Formula, Symmetry, System, Theory, Remark, Result
Au6AgSn5, Pm, "neutral Sn vacancy (site 5 of 5), 24-atom cell, from the pure elements", PET-OMat-S (machine-learned potential), -, defect formation energy 1.20 eV
YAgS2, -, "(001) film, about 12 Å thick (on the ordered crystal's own axes), with Te for the outermost S", HSE, -, calculated band gap 2.44 eV
V4N3, I4/mmm, "Fe substituting for V (5-fold site), 1 in 20", r2SCAN+rVV10, doubtful, density of states within about 0.4 eV of the Fermi level 0.558 states/eV per atom; spin polarisation near the Fermi level 4.20 %; net spin moment of the cell 6.053 μB; largest spin moment on one atom 3.097 μB
Mg6Se4TeS, Cm, -, GGA-PBEsol, -, bulk modulus 47 GPa
In8PAs7, Cm, "Pb substituting for In (site 5 of 8), 1 in 16", OFR2, doubtful: it includes the strain energy of another functional's geometry, substitution energy 1.25 eV
NiCu(001) surface, C2/m, film 8.5 angstroms in thickness, GGA-PBEsol, doubtful, spin polarisation near the Fermi level -48.56 %
Hf₂Zr₂GaSi, C2, -, HISS, -, density of states within about 0.4 eV of the Fermi level 0.521 states/eV per atom; energy of mixing from Zr4GaSi and Hf4GaSi in the I422 structure 1.212 meV/atom
2H-barium nickelate, -, "substitutional Au on the Ni site, on 1 of 6 sublattice sites", r²SCAN, -, net spin moment of the cell 1 μB; largest spin moment on one atom 0.461 μB